DFT results

ordered La4As2.5P0.5 in I-4, no. 82
functional: AM05
electronic density of states near the Fermi level (within about 0.4 eV): 0.859 states/eV per atom

ordered ZrSb0.5P0.5 in P6_3/mmc, no. 194
functional: AM05
electronic density of states near the Fermi level (within about 0.4 eV): 0.313 states/eV per atom

D022 TaAl3, Zr dopant on a Ta site (ZrTa), x_Zr = 11.1%
functional: DFT (LDA)
electronic density of states near the Fermi level (within about 0.4 eV): 0.199 states/eV per atom

MgTa4Rh5 in P4/mmm, neutral Ta vacancy (site 2 of 2), 40-atom cell
functional: DFT-PBEsol
electronic density of states near the Fermi level (within about 0.4 eV): 0.739 states/eV per atom

Y2PdAg in Fm-3m, no. 225
functional: DFT-r2SCAN
electronic density of states near the Fermi level (within about 0.4 eV): 0.649 states/eV per atom

LaSc2Ni in P4/mmm, no. 123, Mn dopant on a Ni site (MnNi), site fraction 1/8
functional: DFT-PBEsol
electronic density of states near the Fermi level (within about 0.4 eV): 1.167 states/eV per atom

V3PdCu in I4mm, no. 107
functional: WC
electronic density of states near the Fermi level (within about 0.4 eV): 0.924 states/eV per atom

Hf2NbTe6, neutral missing Te atom (VTe) (next to 3 Hf) in a sheet, 27-atom simulation cell
functional: v2-sregTM
electronic density of states near the Fermi level (within about 0.4 eV): 0.410 states/eV per atom